Calculated properties

monoclinic PS2Sc6Te3 (space group C2/m, #12) was studied in r²SCAN, where its elastic modulus c44 equals 63.3 GPa, its elastic modulus c55 equals 62.8 GPa, its elastic modulus c66 equals 52.3 GPa, its elastic modulus c15 equals -17.7 GPa, its elastic modulus c25 equals 17.8 GPa and its elastic modulus c35 equals 0.2 GPa.
Within r²SCAN, Mn3Fe (space group Immm) is found to have an elastic modulus c11 of 120 GPa, an elastic modulus c12 of 64.9 GPa, an elastic modulus c13 of 74.5 GPa, an elastic modulus c22 of 161 GPa, an elastic modulus c23 of 28.1 GPa and an elastic modulus c33 of 214 GPa.
orthorhombic magnesium ditelluride (space group Pnnm, #58) was studied in r2SCAN+rVV10, where its elastic modulus c44 equals 11.6 GPa, its elastic modulus c55 equals 12.4 GPa and its elastic modulus c66 equals 35.5 GPa.
Within r²SCAN, monoclinic I2LiO8V (space group P21/c, #14) is found to have an elastic modulus c11 of 81.2 GPa, an elastic modulus c12 of 21.1 GPa, an elastic modulus c13 of 31.0 GPa, an elastic modulus c22 of 64.2 GPa, an elastic modulus c23 of 23.9 GPa and an elastic modulus c33 of 143 GPa.
rhombohedral Cu8Mg3Sr (space group R3m, #160) was studied in r²SCAN, where its elastic modulus c11 equals 143 GPa, its elastic modulus c12 equals 68.8 GPa, its elastic modulus c13 equals 56.0 GPa, its elastic modulus c33 equals 116 GPa, its elastic modulus c44 equals 30.2 GPa and its elastic modulus c14 equals -5.7 GPa.
tetragonal In7Pt2Pu (space group I4/mmm, #139) was studied in r²SCAN, where its elastic modulus c11 equals 109 GPa, its elastic modulus c12 equals 62.6 GPa, its elastic modulus c13 equals 52.5 GPa, its elastic modulus c33 equals 116 GPa, its elastic modulus c44 equals 33.7 GPa and its elastic modulus c66 equals 42.6 GPa.
monoclinic CsF11Sb2 (space group P21/c, #14) was studied in r²SCAN, where its elastic modulus c11 equals 22.9 GPa, its elastic modulus c12 equals 7.8 GPa, its elastic modulus c13 equals 6.4 GPa, its elastic modulus c22 equals 20.4 GPa, its elastic modulus c23 equals 2.2 GPa and its elastic modulus c33 equals 18.3 GPa.
triclinic Bi3IrO7 (space group P-1, #2) was studied in r²SCAN, where its elastic modulus c44 equals 54.9 GPa, its elastic modulus c55 equals 60.5 GPa, its elastic modulus c66 equals 47.9 GPa, its elastic modulus c14 equals 7.6 GPa, its elastic modulus c15 equals 2.4 GPa and its elastic modulus c16 equals -10.9 GPa.
TmCrO3 (space group Pnma) was studied in r2SCAN+U, where its elastic modulus c44 equals 91.2 GPa, its elastic modulus c55 equals 127 GPa and its elastic modulus c66 equals 128 GPa.
La4BiAs2P (space group P2/m) was studied in r2SCAN+rVV10, where its elastic modulus c46 equals 18.3 GPa.
Within r²SCAN, monoclinic IrPdZn4 (space group C2/m, #12) is found to have an elastic modulus c46 of -19.1 GPa.
Within r²SCAN, orthorhombic Co3Si7Y3 (space group Amm2, #38) is found to have an elastic modulus c44 of 64.4 GPa, an elastic modulus c55 of 57.2 GPa and an elastic modulus c66 of 63.1 GPa.
tetragonal Ag3Zn (space group P4/mmm, #123) was studied in r²SCAN, where its elastic modulus c11 equals 149 GPa, its elastic modulus c12 equals 70.3 GPa, its elastic modulus c13 equals 99.1 GPa, its elastic modulus c33 equals 113 GPa, its elastic modulus c44 equals 50.9 GPa and its elastic modulus c66 equals 20.1 GPa.
Y2GaAl3 (space group Pmm2) was studied in r²SCAN, where its elastic modulus c11 equals 82.3 GPa, its elastic modulus c12 equals 54.3 GPa, its elastic modulus c13 equals 54.3 GPa, its elastic modulus c22 equals 183 GPa, its elastic modulus c23 equals 36.8 GPa and its elastic modulus c33 equals 183 GPa.
Within r²SCAN, monoclinic NiSbTi2 (space group P21/m, #11) is found to have an elastic modulus c11 of 234 GPa, an elastic modulus c12 of 81.7 GPa, an elastic modulus c13 of 86.7 GPa, an elastic modulus c22 of 199 GPa, an elastic modulus c23 of 124 GPa and an elastic modulus c33 of 162 GPa.
Within r²SCAN, YSc2PtAu2In3 (space group Amm2) is found to have an elastic modulus c44 of 50.0 GPa, an elastic modulus c55 of 68.4 GPa and an elastic modulus c66 of 59.1 GPa.
Sc2Cr2C3 (space group C2/m) was studied in r²SCAN, where its elastic modulus c46 equals 14.8 GPa.
orthorhombic La2SrTe3 (space group Immm, #71) was studied in r2SCAN+rVV10, where its elastic modulus c11 equals 85.7 GPa, its elastic modulus c12 equals 11.6 GPa, its elastic modulus c13 equals 58.2 GPa, its elastic modulus c22 equals 132 GPa, its elastic modulus c23 equals 12.3 GPa and its elastic modulus c33 equals 86.4 GPa.
triclinic C7H5NO5 (space group P-1, #2) was studied in r2SCAN+rVV10, where its elastic modulus c11 equals 24.1 GPa, its elastic modulus c12 equals 16.8 GPa, its elastic modulus c13 equals 13.4 GPa, its elastic modulus c22 equals 37.9 GPa, its elastic modulus c23 equals 19.0 GPa and its elastic modulus c33 equals 33.9 GPa.
Within r²SCAN, orthorhombic Ag3PtY2 (space group Pmm2, #25) is found to have an elastic modulus c11 of 86.0 GPa, an elastic modulus c12 of 45.0 GPa, an elastic modulus c13 of 45.5 GPa, an elastic modulus c22 of 128 GPa, an elastic modulus c23 of 106 GPa and an elastic modulus c33 of 130 GPa.
tetragonal AsSbU (space group P4/nmm, #129) was studied in r²SCAN, where its elastic modulus c11 equals 157 GPa, its elastic modulus c12 equals 76.8 GPa, its elastic modulus c13 equals 31.4 GPa, its elastic modulus c33 equals 124 GPa, its elastic modulus c44 equals 40.6 GPa and its elastic modulus c66 equals 71.5 GPa.
Within r²SCAN, AgN3O4 (space group Pbca) is found to have an elastic modulus c11 of 22.7 GPa, an elastic modulus c12 of 10.1 GPa, an elastic modulus c13 of 19.2 GPa, an elastic modulus c22 of 36.2 GPa, an elastic modulus c23 of 36.4 GPa and an elastic modulus c33 of 59.5 GPa.
Within r²SCAN, hexagonal CoIn6Sn2 (space group P-62m, #189) is found to have an elastic modulus c11 of 64.8 GPa, an elastic modulus c12 of 57.0 GPa, an elastic modulus c13 of 34.6 GPa, an elastic modulus c33 of 74.5 GPa and an elastic modulus c44 of 25.0 GPa.
NiRu2Al3 (space group Cmmm) was studied in r²SCAN, where its elastic modulus c44 equals 135 GPa, its elastic modulus c55 equals 139 GPa and its elastic modulus c66 equals 124 GPa.